Relaxed structures from a DFT study of these cases:
- MoCl5 adsorbed on a full inhibitor layer of octylphosphonic acid (bound by OctPO3H2 → PC8H18O3* + ½ H2; 5.4 per nm²) on bare W(110)
- the reaction MoCl5 → MoCl4* + Cl* at a full inhibitor layer of octylphosphonic acid (bound by OctPO3H2 → PC8H18O3* + ½ H2; 5.4 per nm²) on bare W(110)
- the reaction [C8H18O3P]H* + MoCl5 → [C8H18O3P]MoCl4* + HCl at a full inhibitor layer of octylphosphonic acid (bound by OctPO3H2 → PC8H18O3* + ½ H2; 5.4 per nm²) on bare W(110)
- MoCl5 adsorbed on a full inhibitor layer of octylphosphonic acid (bound by OctPO3H2 → PC8H18O3* + ½ H2; 5.4 per nm²), less one molecule per cell, on bare W(110)
- the reaction [C8H18O3P]* + MoCl5 → Cl* + [C8H18O3P]MoCl4* at a full inhibitor layer of octylphosphonic acid (bound by OctPO3H2 → PC8H18O3* + ½ H2; 5.4 per nm²), less one molecule per cell, on bare W(110)
- the reaction MoCl5 → MoCl4* + Cl* at a full inhibitor layer of octylphosphonic acid (bound by OctPO3H2 → PC8H18O3* + ½ H2; 5.4 per nm²), less one molecule per cell, on bare W(110)

They can include metastable forms and reference structures, such as a clean host or a free molecule. Learned potentials proposed many of the starting structures, and made any amorphous part.

A slab (C56Cl5H126MoO21P7W84, net moment 1.7 μB), relaxed in r2SCAN+rVV10 with the first 42 atoms held:
300
Lattice="12.9382 0 0 -5.9863 11.47 0 0 0 37.5" pbc="T T F"
W 3.862 0.273 6
W 11.586 0.819 6
W 6.373 1.365 6
W 1.159 1.912 6
W 8.883 2.458 6
W 3.669 3.004 6
W -1.545 3.55 6
W 6.179 4.096 6
W 0.965 4.643 6
W 8.69 5.189 6
W 3.476 5.735 6
W -1.738 6.281 6
W 5.986 6.827 6
W 0.772 7.374 6
W 8.497 7.92 6
W 3.283 8.466 6
W -1.931 9.012 6
W 5.793 9.558 6
W 0.579 10.104 6
W -4.635 10.651 6
W 3.09 11.197 6
W 0 0 8.235
W 7.724 0.546 8.235
W 2.51 1.092 8.235
W 10.235 1.639 8.235
W 5.021 2.185 8.235
W -0.193 2.731 8.235
W 7.531 3.277 8.235
W 2.317 3.823 8.235
W 10.042 4.37 8.235
W 4.828 4.916 8.235
W -0.386 5.462 8.235
W 7.338 6.008 8.235
W 2.124 6.554 8.235
W -3.09 7.101 8.235
W 4.635 7.647 8.235
W -0.579 8.193 8.235
W 7.145 8.739 8.235
W 1.931 9.285 8.235
W -3.283 9.832 8.235
W 4.441 10.378 8.235
W -0.772 10.924 8.235
W 3.869 0.292 10.455
W 11.605 0.827 10.452
W 6.376 1.36 10.482
W 1.17 1.93 10.478
W 8.887 2.455 10.47
W 3.677 3.015 10.456
W -1.541 3.552 10.468
W 6.181 4.091 10.464
W 0.966 4.66 10.481
W 8.684 5.186 10.478
W 3.459 5.732 10.461
W -1.74 6.281 10.483
W 5.983 6.828 10.466
W 0.771 7.379 10.489
W 8.473 7.9 10.454
W 3.275 8.457 10.467
W -1.946 9.006 10.471
W 5.798 9.565 10.466
W 0.572 10.092 10.466
W -4.63 10.647 10.464
W 3.093 11.19 10.469
W 0.034 0.02 12.63
W 7.699 0.52 12.623
W 2.522 1.127 12.63
W 10.261 1.609 12.635
W 4.841 4.909 12.62
W 4.629 7.642 12.56
W -3.321 9.831 12.562
W 4.461 10.358 12.627
W 5.061 2.178 12.691
W -0.158 2.745 12.693
W 7.585 3.231 12.699
W 2.362 3.883 12.661
W 10.064 4.344 12.658
W -0.398 5.497 12.658
W 7.33 5.989 12.701
W -3.143 7.085 12.682
W -0.612 8.211 12.688
W 7.102 8.739 12.681
W 1.93 9.292 12.684
W -0.838 10.887 12.668
W 2.143 6.588 12.755
O 10.063 1.575 14.737
O 0.151 0.003 14.832
O 5.271 2.006 14.795
O 0.072 2.825 14.817
O 7.876 3.006 14.78
O 2.429 3.88 14.836
O 7.264 5.693 14.802
O -3.101 6.972 14.784
O -0.84 8.088 14.848
O 2.025 9.407 14.826
O -0.951 10.921 14.79
O 10.112 4.099 14.865
O 4.892 4.864 14.893
O 2.504 6.932 14.906
O 6.765 8.942 14.921
O 7.332 0.419 14.988
O 2.223 1.396 15.021
O -0.87 5.61 15.012
H 10.483 0.055 15.111
H 1.527 0.674 15.098
H -1.487 4.802 15.105
O 4.78 10.551 15.06
H 1.576 10.907 15.09
H 3.993 4.623 15.239
P 5.753 0.671 15.333
P 9.321 2.838 15.268
P 1.489 2.807 15.366
P -1.71 6.944 15.374
P 6.332 10.315 15.429
H 6.077 7.786 15.549
P 6.055 5.626 15.68
P 2.207 8.173 15.742
O 5.557 7.047 16.037
H 0.146 8.203 15.961
O 0.908 8.045 16.605
H 4.341 8.674 16.617
H 11.307 1.723 16.993
C 9.309 2.545 17.034
H 6.504 3.738 16.995
C 5.636 0.727 17.11
H 8.727 1.622 17.146
C 1.421 2.884 17.144
C 3.361 8.55 17.051
H -4.433 9.445 17.071
H 3.591 2.826 17.191
C 6.312 4.79 17.223
C -1.838 7.041 17.167
C 6.518 10.318 17.201
H 4.626 1.076 17.346
H 0.655 3.615 17.417
H 8.39 5.306 17.447
H 0.021 5.958 17.439
H -2.887 6.858 17.414
H -1.648 8.093 17.405
H 3.043 9.535 17.417
H 0.844 10.421 17.4
H 6.33 1.502 17.45
H 1.048 1.912 17.484
H -0.88 10.167 17.542
H -4.432 11.15 17.498
C 10.7 2.366 17.641
H -1.724 3.332 17.646
H 8.761 3.329 17.555
H 5.953 9.467 17.587
H 6.045 11.216 17.612
C -4.958 10.202 17.667
C 2.765 3.211 17.802
H 2.886 4.301 17.825
H 5.375 4.844 17.79
H 3.496 6.533 17.839
C -0.075 10.864 17.796
C 7.461 5.423 18.017
C -0.905 6.141 17.987
H -1.388 5.17 18.133
H 7.299 6.504 18.104
C 3.4 7.557 18.219
H 5.502 7.673 18.623
H 2.453 7.602 18.765
H 8.042 0.297 18.96
H 10.249 0.782 19.03
H -0.207 1.242 19.146
C 10.649 1.804 19.057
C 4.564 7.886 19.15
C -4.923 9.827 19.145
H 2.763 1.554 19.165
C 2.856 2.648 19.213
H -0.06 7.707 19.175
H 5.009 2.714 19.347
C -0.559 6.743 19.341
H 7.591 8.822 19.259
H 4.559 8.967 19.341
H -2.84 9.233 19.278
C 0.072 11.011 19.303
H 7.602 3.731 19.359
C 7.599 4.828 19.414
H 6.936 1.492 19.618
H 9.741 4.907 19.627
H 1.23 5.568 19.574
C 7.233 0.439 19.692
C -0.934 1.807 19.748
H 9.938 2.383 19.66
H 0.209 10.016 19.738
H 7.34 10.493 19.698
H -0.853 11.404 19.737
H -0.554 2.837 19.775
H 1.996 2.993 19.799
C -3.556 9.87 19.817
H -3.157 10.891 19.769
C 4.137 3.026 19.938
H -1.475 6.959 19.905
H 4.191 4.12 20.002
H 6.712 5.088 20.004
H 8.922 6.4 20.047
C 8.851 5.306 20.136
C 0.341 5.835 20.165
H -0.185 4.893 20.367
H 4.629 6.092 20.359
H 3.473 10.469 20.448
C 4.576 7.179 20.498
H 2.02 9.511 20.691
H 6.69 7.371 20.87
H 3.632 7.372 21.019
C 7.777 0.151 21.085
H 11.68 0.188 21.137
C 2.611 10.336 21.116
C 11.978 1.246 21.161
H 1.168 0.883 21.284
H 4.315 1.354 21.294
C 4.231 2.448 21.345
H 1.349 7.369 21.284
H -3.962 8.375 21.307
C -3.666 9.431 21.274
H 8.401 0.978 21.438
C 5.745 7.654 21.356
H 5.74 8.753 21.376
C 0.777 6.453 21.484
H 6.338 2.855 21.631
C 8.883 4.925 21.611
H 8.777 3.838 21.724
H -1.585 9.041 21.746
H -4.496 9.979 21.737
H 6.94 0.086 21.789
H 11.206 1.753 21.751
H 2.477 5.157 21.772
C 0.382 1.389 21.866
H 0.661 2.451 21.881
H 3.294 2.651 21.877
H -1.931 4.803 21.949
H -0.108 6.768 22.048
H 8.009 5.364 22.107
H -2.581 6.432 22.055
C -2.425 9.634 22.134
H -2.108 10.684 22.075
C 5.386 3.026 22.15
H 5.257 4.116 22.189
C -2.787 5.384 22.321
C 1.608 5.513 22.346
H 3.667 9.004 22.421
C 3.102 9.936 22.502
H 1.013 4.62 22.583
H 5.842 6.053 22.804
C 5.753 7.146 22.792
H 3.8 10.69 22.874
H 1.199 9.093 23.098
H 7.838 7.514 23.15
C 0.376 0.856 23.291
H 4.795 7.376 23.27
H -5.845 11.255 23.277
H 2.694 7.036 23.388
H 2.532 0.647 23.467
C 1.971 9.755 23.502
H 5.871 1.465 23.56
C 5.481 2.489 23.576
C 2.089 6.158 23.638
C 6.877 7.762 23.615
H 6.789 8.854 23.563
C -2.692 9.273 23.594
H -2.912 8.202 23.665
H -0.444 1.326 23.843
C 10.078 5.259 23.838
H 1.505 10.707 23.758
H -3.605 9.785 23.917
C 1.695 1.095 24.009
Cl 9.525 1.575 24.012
H 4.475 2.429 24.005
H 7.368 3.451 24.046
H 3.733 4.784 23.956
H 1.9 2.166 24.094
H 9.811 4.233 24.105
H -0.753 4.951 24.228
H 9.267 5.897 24.208
H 1.228 6.539 24.195
H -1.243 6.651 24.252
H -0.641 9.079 24.282
H 2.331 9.316 24.435
C 6.36 3.364 24.457
H 5.934 4.366 24.542
C 2.891 5.207 24.511
C -1.554 5.637 24.52
C -1.55 9.628 24.533
H -1.314 10.694 24.481
H 2.272 4.376 24.858
H 1.688 0.678 25.017
C 6.878 7.32 25.07
H 7.03 6.242 25.157
H 3.294 5.709 25.392
Cl 5.1 10.515 25.434
H 6.456 2.954 25.463
H -1.643 5.591 25.605
H 5.931 7.567 25.554
H 7.672 7.814 25.633
H -1.801 9.393 25.568
Mo 9.875 0.767 26.276
Cl 7.643 0.52 26.479
Cl 10.881 2.736 26.719
Cl 10.227 0.01 28.434

A slab (C56Cl5H126MoO21P7W84, net moment 0.9 μB), relaxed in r2SCAN+rVV10 with the first 42 atoms held:
300
Lattice="12.9382 0 0 -5.9863 11.47 0 0 0 37.5" pbc="T T F"
W 3.862 0.273 6
W 11.586 0.819 6
W 6.373 1.365 6
W 1.159 1.912 6
W 8.883 2.458 6
W 3.669 3.004 6
W -1.545 3.55 6
W 6.179 4.096 6
W 0.965 4.643 6
W 8.69 5.189 6
W 3.476 5.735 6
W -1.738 6.281 6
W 5.986 6.827 6
W 0.772 7.374 6
W 8.497 7.92 6
W 3.283 8.466 6
W -1.931 9.012 6
W 5.793 9.558 6
W 0.579 10.104 6
W -4.635 10.651 6
W 3.09 11.197 6
W 0 0 8.235
W 7.724 0.546 8.235
W 2.51 1.092 8.235
W 10.235 1.639 8.235
W 5.021 2.185 8.235
W -0.193 2.731 8.235
W 7.531 3.277 8.235
W 2.317 3.823 8.235
W 10.042 4.37 8.235
W 4.828 4.916 8.235
W -0.386 5.462 8.235
W 7.338 6.008 8.235
W 2.124 6.554 8.235
W -3.09 7.101 8.235
W 4.635 7.647 8.235
W -0.579 8.193 8.235
W 7.145 8.739 8.235
W 1.931 9.285 8.235
W -3.283 9.832 8.235
W 4.441 10.378 8.235
W -0.772 10.924 8.235
W 3.675 3.005 10.427
W 0.792 7.366 10.437
W 3.861 0.278 10.468
W 11.591 0.822 10.495
W 6.373 1.356 10.49
W 1.149 1.917 10.487
W 8.884 2.442 10.489
W -1.542 3.541 10.467
W 6.173 4.079 10.466
W 0.964 4.644 10.466
W 8.69 5.198 10.476
W 3.484 5.762 10.475
W -1.749 6.296 10.465
W 5.992 6.826 10.469
W 8.501 7.935 10.474
W 3.284 8.475 10.463
W -1.932 9.007 10.467
W 5.779 9.552 10.467
W 0.592 10.106 10.483
W -4.652 10.672 10.457
W 3.089 11.196 10.478
W 2.51 1.187 12.591
W 2.427 3.867 12.589
W 4.895 4.875 12.599
W -0.381 5.458 12.582
W 7.354 6.053 12.641
W 2.154 6.53 12.634
W -0.518 8.145 12.639
W 7.147 8.695 12.569
W 10.198 1.655 12.689
W 5.011 2.184 12.745
W -0.183 2.771 12.72
W 7.567 3.232 12.658
W 10.061 4.392 12.662
W 4.624 7.673 12.735
W 1.944 9.306 12.657
W -3.356 9.844 12.679
W 4.442 10.339 12.664
W -0.857 10.909 12.66
W 6.888 11.444 12.657
W 7.672 0.505 12.762
W -3.058 7.115 12.76
O -0.062 4.209 14.381
O 2.2 5.247 14.391
O 6.029 5.357 14.356
Cl 0.905 1.256 14.494
O 5.608 10.665 14.573
O 7.771 3.266 14.704
O 10.074 4.271 14.704
O 5.214 2.049 14.78
O 4.717 7.458 14.797
Mo -1.726 9.092 14.789
O -0.923 11.045 14.773
O 7.347 0.578 14.854
O 9.906 1.811 14.879
Cl 0.817 8.632 14.865
Cl -3.982 9.877 15.08
Cl -2.821 6.971 15.196
P 5.898 0.786 15.33
P 9.2 3.145 15.26
P 1.14 4.583 15.35
P 5.445 6.289 15.461
H 9.553 0.525 15.594
O 1.727 3.401 16.046
H -0.049 6.529 16.013
P 5.23 10.702 16.056
O 3.719 11.15 16.149
H 7.22 7.719 16.155
O 4.487 5.383 16.27
H 7.606 6.01 16.263
C 0.431 5.7 16.533
C 6.834 6.754 16.492
H -0.635 1.303 16.599
H -1.333 4.511 16.629
O 5.29 9.358 16.783
H 4.361 8.811 16.923
C 9.017 3.414 17.033
C 12.178 0.337 17.091
C 5.664 0.639 17.086
H 2.679 3.184 17.112
H 9.232 4.484 17.143
H 3.957 5.7 17.064
H 1.406 0.264 17.204
H 4.575 0.737 17.187
H 7.949 3.296 17.232
H 1.235 6.092 17.157
C -0.618 4.926 17.344
O 3.231 8.174 17.273
Cl -1.631 9.157 17.303
H 2.661 10.665 17.304
H -0.108 11.056 17.273
H 7.594 10.187 17.495
C -5.437 11.259 17.687
H -0.141 4.076 17.847
H 11.473 0.499 17.914
H 10.898 2.734 17.852
O 3.285 2.991 17.937
H 0.16 8.557 17.907
H 9.601 1.555 17.953
H 6.144 2.533 18.029
C 9.83 2.621 18.049
H -1.402 6.825 17.979
C 6.531 6.761 17.986
H 7.425 1.307 18.135
O 2.161 10.331 18.094
C 6.344 1.467 18.163
H 5.777 7.521 18.204
H 6.093 5.798 18.26
H 8.437 7.734 18.309
P 2.35 8.782 18.321
H -2.397 5.484 18.42
C -1.354 5.802 18.355
O 0.927 8.159 18.413
O 3.123 5.52 18.484
C 7.779 7.025 18.826
H 8.356 6.098 18.927
P 3.336 4.131 18.982
C 0.611 0.005 19.197
H -3.892 9.932 19.32
H 0.526 1.076 19.418
C 5.786 1.014 19.515
H 4.716 1.251 19.522
C 9.513 3.085 19.464
H 9.716 4.158 19.544
H 2.735 0.06 19.579
H 8.439 2.972 19.638
O 4.802 3.957 19.605
H -0.131 11.391 19.582
H 0.295 6.066 19.72
H 6.682 10.999 19.654
C -0.77 5.806 19.759
C -4.108 10.887 19.813
H 1.206 3.771 19.942
H 5.123 4.784 19.986
C 2.957 8.6 19.994
H 3.981 8.991 20.025
H 6.977 8.567 20.069
H -0.837 4.795 20.187
H 3.01 7.522 20.182
C 7.435 7.579 20.202
C 2.231 3.685 20.318
H -1.4 7.797 20.263
H 11.357 2.443 20.391
H 2.407 2.627 20.532
H 6.63 2.704 20.542
H 5.514 6.658 20.509
H 10.029 1.304 20.573
C 10.275 2.374 20.575
H -2.582 6.557 20.628
C 6.436 1.646 20.741
C -1.507 6.782 20.667
H 8.354 7.745 20.775
H 2.027 10.385 20.758
H 7.412 1.183 20.938
H 1.024 8.953 20.866
C 6.482 6.722 21.028
C 2.05 9.316 20.995
H 6.881 5.699 21.116
H 2.262 5.589 21.333
C -4.19 10.648 21.319
H -5.052 10.004 21.533
C 2.429 4.531 21.572
H -3.306 10.083 21.631
H 4.577 1.996 21.723
H 0.867 1.068 21.783
C 9.939 2.997 21.927
H 10.122 4.078 21.858
H 3.47 4.444 21.905
C 5.552 1.56 21.978
H 2.602 1.019 22.074
H 8.862 2.885 22.103
C -1.05 6.748 22.117
C 1.677 0.436 22.168
H 5.358 0.51 22.235
H 0.028 6.956 22.171
H 5.939 8.35 22.319
H 0.467 4.222 22.381
C 6.243 7.299 22.419
H -1.181 5.734 22.517
C 2.454 9.137 22.451
H 11.079 0.372 22.646
H 3.482 9.491 22.602
C 1.508 4.116 22.708
H 4.24 6.581 22.674
H 2.452 8.07 22.709
H -1.613 8.751 22.653
H 1.656 3.051 22.92
H 6.357 3.329 22.89
H -2.877 7.567 22.893
H -1.169 2.644 23.022
H 7.191 7.312 22.972
C -1.798 7.73 23.008
C 10.696 2.442 23.128
H 1.531 10.956 23.118
H 9.446 0.685 23.2
C 6.106 2.3 23.187
C 5.187 6.555 23.223
H 0.479 9.56 23.175
H 5.464 5.495 23.297
C 10.496 0.948 23.375
C 1.507 9.889 23.374
H 7.053 1.844 23.508
C 1.417 0.145 23.644
H -5.551 11.14 23.744
H 1.62 5.985 23.777
H -3.575 9.703 23.904
H 4.184 2.761 24.027
H 10.374 2.991 24.022
C 1.728 4.912 23.985
H -2.507 11.092 24.087
H 1.355 1.093 24.191
H 2.762 4.773 24.327
C -3.517 10.722 24.29
C 5.141 2.342 24.365
C -1.412 7.61 24.476
C 4.986 7.135 24.615
H -0.334 7.737 24.607
H 4.696 8.188 24.557
H 4.924 1.318 24.69
C 10.893 0.553 24.792
H -0.263 4.696 24.763
H -1.674 6.623 24.866
C 1.802 9.724 24.857
H 4.916 10.941 24.933
H 11.892 0.925 25.034
C 0.767 4.517 25.097
H -1.914 8.357 25.093
H 1.725 8.663 25.132
H 2.838 10.015 25.062
H 4.204 6.608 25.167
H 5.907 7.079 25.202
H 0.844 3.436 25.266
H 5.852 4.189 25.256
H -3.644 10.673 25.373
H 6.98 0.142 25.48
H 10.199 0.981 25.519
C 5.67 3.149 25.542
H -0.177 10.307 25.467
C 0.863 10.549 25.725
H 6.618 2.738 25.901
H 1.068 6.343 26.181
H 4.969 3.152 26.38
C 1.018 5.269 26.397
H 2.005 4.991 26.788
H -0.531 2.943 27.07
H -1.009 5.388 27.103
C 1.067 10.35 27.22
C -0.041 5.028 27.47
H 0.927 9.291 27.463
H 2.106 10.587 27.476
H 6.245 0.794 27.84
H -0.922 10.956 27.833
C -0.168 3.567 27.889
C 0.12 11.201 28.055
H 0.797 3.166 28.208
H 0.198 5.636 28.348
H -0.866 3.455 28.72
H 0.278 11.054 29.124

A slab (C56H126O21P7W84), relaxed in r2SCAN+rVV10 with the first 42 atoms held:
294
Lattice="12.9382 0 0 -5.9863 11.47 0 0 0 32.5" pbc="T T F"
W 3.862 0.273 6
W 11.586 0.819 6
W 6.373 1.365 6
W 1.159 1.912 6
W 8.883 2.458 6
W 3.669 3.004 6
W -1.545 3.55 6
W 6.179 4.096 6
W 0.965 4.643 6
W 8.69 5.189 6
W 3.476 5.735 6
W -1.738 6.281 6
W 5.986 6.827 6
W 0.772 7.374 6
W 8.497 7.92 6
W 3.283 8.466 6
W -1.931 9.012 6
W 5.793 9.558 6
W 0.579 10.104 6
W -4.635 10.651 6
W 3.09 11.197 6
W 0 0 8.235
W 7.724 0.546 8.235
W 2.51 1.092 8.235
W 10.235 1.639 8.235
W 5.021 2.185 8.235
W -0.193 2.731 8.235
W 7.531 3.277 8.235
W 2.317 3.823 8.235
W 10.042 4.37 8.235
W 4.828 4.916 8.235
W -0.386 5.462 8.235
W 7.338 6.008 8.235
W 2.124 6.554 8.235
W -3.09 7.101 8.235
W 4.635 7.647 8.235
W -0.579 8.193 8.235
W 7.145 8.739 8.235
W 1.931 9.285 8.235
W -3.283 9.832 8.235
W 4.441 10.378 8.235
W -0.772 10.924 8.235
W 8.692 5.179 10.447
W 8.488 7.911 10.442
W 3.862 0.275 10.472
W 11.588 0.828 10.488
W 6.375 1.354 10.484
W 1.154 1.916 10.496
W 8.89 2.456 10.485
W 3.662 3.004 10.453
W -1.543 3.545 10.453
W 6.187 4.087 10.46
W 0.964 4.651 10.477
W 3.464 5.737 10.471
W -1.728 6.283 10.459
W 5.969 6.815 10.453
W 0.782 7.388 10.469
W 3.28 8.459 10.5
W -1.923 9.029 10.473
W 5.787 9.56 10.475
W 0.579 10.1 10.487
W -4.627 10.671 10.452
W 3.096 11.188 10.47
W 7.123 8.736 12.52
W 10.227 1.67 12.632
W 4.851 4.881 12.594
W -0.379 5.483 12.568
W -3.151 7.115 12.566
W -3.293 9.841 12.62
W 7.702 0.532 12.674
W 2.495 1.065 12.655
W 5.032 2.162 12.654
W -0.189 2.745 12.722
W 7.572 3.304 12.662
W 2.346 3.838 12.677
W 10.083 4.433 12.668
W 7.34 6.017 12.662
W 2.127 6.552 12.737
W 4.685 7.607 12.69
W -0.596 8.201 12.686
W 1.924 9.277 12.666
W 4.431 10.379 12.69
W -0.816 10.891 12.745
W 6.937 11.456 12.682
O -3.501 8.419 14.393
O 7.492 0.683 14.832
O 5.282 2.143 14.765
O 7.715 3.381 14.837
O 2.418 3.716 14.773
O 10.093 4.395 14.832
O 7.28 6.058 14.804
O 0.025 2.782 14.897
O 5.002 4.761 14.855
O 2.304 6.676 14.872
O -1.063 8.166 14.917
O 4.46 10.484 14.923
O -0.76 11.084 14.866
O 6.862 11.378 14.867
H 5.296 3.814 15.03
O 5.027 7.247 15.025
H 1.369 0.571 15.105
O 2.104 1.248 15.057
H 8.999 1.258 15.125
O 9.775 1.899 15.147
O 2.197 9.223 15.105
H 3.087 9.694 15.153
P 6.013 0.862 15.265
P 1.465 2.712 15.375
P 9.128 3.357 15.383
P 5.872 6.014 15.354
H -2.775 5.907 15.54
P -2.48 8.106 15.494
H 5.852 8.425 15.532
P 5.81 10.599 15.639
P 2.094 7.805 15.839
H -0.066 7.901 15.837
O 6.36 9.175 15.996
O -2.765 6.706 16.143
H -2.531 10.239 16.44
O 0.713 7.767 16.524
C -2.725 9.241 16.851
H 11.395 0.992 16.987
C 6 1.124 17.049
H 2.869 4.583 17.005
H 4.111 8.384 16.958
C 9.082 3.653 17.149
C 6.005 5.682 17.119
H -3.791 9.177 17.102
H 6.151 2.205 17.161
C 1.578 2.882 17.171
H -1.814 4.364 17.181
H 8.552 4.607 17.235
H 6.456 4.682 17.159
C 3.224 7.809 17.23
C 5.579 11.407 17.221
H 1.202 5.002 17.308
H 3.556 6.775 17.324
H 8.014 0.449 17.401
H 4.981 0.924 17.398
H 2.319 2.151 17.51
H 5 5.57 17.533
H 7.811 6.804 17.464
H 0.615 2.606 17.609
H 8.467 2.891 17.637
C 1.99 4.297 17.593
H 0.735 0.057 17.711
H 4.653 11.019 17.663
C 10.449 3.788 17.822
H -0.791 9.048 17.775
C 7.032 0.382 17.886
H 10.902 2.801 17.947
C 6.832 6.668 17.937
H 6.353 7.651 17.922
H 0.8 10.786 17.925
C -1.841 8.949 18.062
C 6.747 11.23 18.194
H -1.972 7.903 18.368
H 6.857 10.169 18.446
H 2.237 9.284 18.48
C 2.658 8.279 18.569
H 4.362 3.832 18.924
H 1.83 7.627 18.865
H 9.821 5.443 19.024
H -2.021 10.906 18.952
C 2.292 4.436 19.083
H -0.458 1.642 19.199
H 7.268 2.052 19.215
C 10.315 4.475 19.173
C 7.116 0.966 19.292
H -0.67 5.367 19.282
H 2.454 5.5 19.299
C -2.117 9.854 19.255
H 7.535 5.25 19.407
C 7.01 6.213 19.381
H 4.398 7.381 19.449
C 12.531 0.579 19.462
H 4.413 9.128 19.497
H 9.169 0.402 19.585
H 3.313 2.581 19.565
C 3.505 3.662 19.59
C 3.758 8.254 19.627
H -3.152 9.726 19.595
H 1.415 4.147 19.672
H 8.737 7.446 19.739
H 6.151 0.844 19.799
H 9.649 3.884 19.819
H 6.028 6.028 19.837
H 11.551 0.335 19.892
C -1.303 4.706 19.889
H -0.762 3.755 19.98
H -0.125 9.678 20.037
C 8.224 0.373 20.145
H 1.66 0.492 20.081
C 7.769 7.236 20.216
H 7.217 8.186 20.207
H 2.028 10.782 20.325
C -1.155 9.568 20.401
C 0.663 0.38 20.526
H -1.251 8.515 20.701
H 5.921 3.435 20.826
H -5.373 10.819 20.903
C 3.882 4.071 21.01
H 4.072 5.154 21.032
C 3.271 8.186 21.067
H -2.101 6.22 21.183
H 2.695 7.261 21.204
H 4.696 0.041 21.311
H 8.733 2.121 21.291
H 0.776 2.368 21.34
C -1.505 5.303 21.273
H 2.577 9.007 21.282
C 8.411 1.087 21.477
H 0.335 6.4 21.496
H 4.882 2.268 21.623
C 5.105 3.341 21.551
C -1.353 10.459 21.618
C 0.504 1.361 21.684
H 3.019 3.905 21.668
H 8.571 5.866 21.67
C 7.999 6.802 21.656
H 10.34 0.197 21.823
H 5.143 7.427 21.773
H -2.113 4.61 21.871
H 7.444 1.161 21.992
H -0.556 1.417 21.965
C -0.225 5.623 22.032
H -3.263 8.101 22.026
H 4.97 9.161 21.965
H -2.367 10.322 22.017
H 0.425 4.738 22.059
H 7.035 6.571 22.122
C 4.427 8.21 22.056
H 0.679 10.274 22.296
C 9.416 0.392 22.384
C 8.712 7.855 22.493
H 8.126 8.785 22.477
H 2.381 0.939 22.669
C -0.333 10.191 22.715
H 3.04 10.875 22.663
H 5.879 4.9 22.811
C 1.315 1.01 22.923
C 5.586 3.848 22.908
H -0.429 9.151 23.054
H 6.497 3.306 23.188
H 1.021 0.01 23.271
H 10.233 2.119 23.368
H -1.213 6.924 23.419
C -0.511 6.083 23.456
C 4.004 7.995 23.499
H 5.687 0.688 23.578
C 9.759 1.17 23.647
H 3.451 7.052 23.572
H 1.211 7.356 23.743
H 1.578 2.97 23.763
H 3.685 4.351 23.841
H 3.299 8.782 23.8
H 9.536 6.51 23.948
C 8.947 7.433 23.937
C -0.454 11.125 23.912
C 4.553 3.712 24.019
H -1.031 5.28 23.99
H 11.594 0.093 24.059
C 1.129 2.014 24.055
H 4.194 2.682 24.093
H 8.835 1.436 24.173
H 0.059 2.21 24.188
C 0.734 6.498 24.221
H 5.828 7.124 24.195
H 1.467 5.687 24.251
H -2.314 8.753 24.326
H -1.479 11.081 24.301
H 7.988 7.186 24.402
H 5.769 8.866 24.376
C 5.169 7.953 24.476
C 10.674 0.383 24.575
H 1.563 10.838 24.651
C -3.289 8.507 24.755
H -3.875 9.43 24.776
H 4.201 10.935 24.913
H 4.972 3.99 24.989
C 0.534 10.785 25.019
H 2.784 1.29 25.26
H 0.505 6.776 25.252
C 1.725 1.536 25.371
H 0.371 9.769 25.387
H 10.956 0.958 25.459
H 1.216 0.633 25.719
H -3.127 8.191 25.787
C 4.716 7.779 25.918
H 0.448 11.467 25.866
H 4.135 6.86 26.032
H 1.641 2.291 26.155
H 4.079 8.611 26.231
H 5.562 7.729 26.606
